Simulation summary

Q: What does MEAM (force field) give for the (001) surface plane of Ni-Cu compound NiCu6 (space group C2/m) (slab thickness = 15.0 Å)?
A: The surface energy σ is 1.44 J/m².

Q: What does MACE-MPA-0 (machine-learned potential) give for the (110) surface plane of Au-Cu-Zn compound AuCu2Zn (space group Pmm2) (slab thickness = 6.5 Å)?
A: The surface energy σ is 0.82 J/m².

Task: estimate the r²SCAN+SOC result for the (11-20) surface plane of indium tin antimonide (InSnSb) (space group R3m) (slab thickness = 4.2 Å).
Answer: surface energy σ 0.38 J/m²

Task: estimate the PBEsol result for the (311) surface plane of copper germanide (Cu3Ge) (space group Pm-3m) (slab thickness = 6.6 Å).
Answer: surface energy σ 1.39 J/m²

Q: What does r²SCAN+SOC give for the (010) surface plane of tantalum platinum silicide (TaPt2Si3) (space group Pmc21) (slab thickness = 9.3 Å) (remark: doubtful: it includes the strain energy of another functional's geometry)?
A: The surface energy σ is 2.41 J/m².

Q: What does HSE06 give for the (101) surface plane of niobium molybdenum germanide (Nb4MoGe3) (space group I4/mcm) (slab thickness = 6.8 Å) (remark: doubtful: it includes the strain energy of another functional's geometry)?
A: The surface energy σ is 2.11 J/m².

Q: What does PBEsol give for the (11-20) surface plane of lanthanum copper indium oxide (LaCu2InO4) (space group P-3m1) (slab thickness = 9.0 Å)?
A: The surface energy σ is 0.58 J/m².

Task: estimate the HSE12 result for the (010) surface plane of cobalt platinum germanide (CoPt2Ge4) (space group C2/m) (slab thickness = 8.3 Å) (remark: doubtful: it includes the strain energy of another functional's geometry).
Answer: surface energy σ 1.41 J/m²